Formula, Case, Method, Result
CHCC(O)O adsorbed on Ir(100), -, rev-vdW-DF2, Bader charge on the adsorbate (net) -0.87 e; Δφ on adsorption at 1.19 nm² per adsorbate 0.25 eV; harmonic ν_max of the adsorbate 3004 cm^-1
CHOH on CH2CHCH2/Mo(321) at a precoverage of 2.7 CH2CHCH2/nm², 1.11 nm² cell, rev-vdW-DF2, Bader charge on the adsorbate (net) -0.83 e; change in work function due to adsorption 0.13 eV; harmonic ν_max of the adsorbate 3118 cm^-1